| crystal | system | functional | remark | result |
|---|---|---|---|---|
| NH2 adsorbed on bare InAs(110) | coverage 0.64 per nm², intact | r2SCAN+rVV10 | - | slab deformation energy 1.78 eV; adsorbate distortion energy 0.01 eV; interaction energy between the distorted adsorbate and distorted surface -3.30 eV; adsorption energy contribution from nonlocal vdW correlation -0.12 eV; ΔZPE of adsorption 0.18 eV; highest-frequency harmonic mode of the adsorbate 3494 cm-1 |
| adsorbate-free Ta(110) | etch step CH3F(g) → CH3 (on 3 Ta) + F (on 3 Ta) (CH3F breaking its C-F bond), A = 1.23 nm² per surface cell | r2SCAN+rVV10 | not checked against measurements | ΔE_ads before reaction (negative if bound) -0.46 eV; reaction energy from the separated reactants to the product -3.90 eV |
| the reaction SiH(CH3)3* → Si(CH3)3* + H* on Ru(0001) precovered with 5.9 CH3 per nm² | 1.02 nm² cell | rev-vdW-DF2 | - | dTS(Si-H), breaking bond 1.66 Å; transition-state imaginary-mode wavenumber with immobile slab atoms, sign dropped 77 cm-1; q_ads(TS), net Bader charge 0.00 e; ZPE difference between transition state and initial state 0.01 eV |
| amorphous In-Ga-Zn oxide (In:Ga:Zn = 2:1:2) | O atom (of a hydroxyl; neighbours In at 2.16 Å (which has 5 O), In at 2.22 Å (5 O), Zn at 2.33 Å (5 O); H at 0.981 Å; 0.98 Å from the defect) at two interstitial H from a split H2 (charge 0; as one H on metal and a hydroxyl; the metals nearest to either H are Zn at 1.6 Å, In at 2.7 Å, In at 2.8 Å, Zn at 2.8 Å and In at 3.1 Å) | LAK on r2SCAN geometries | such values missed their lab check; a learned potential made the glass | C_Q (e²qQ/h) of ¹⁷O -5.59 MHz; asymmetry ηQ of the quadrupole coupling tensor 0.49 |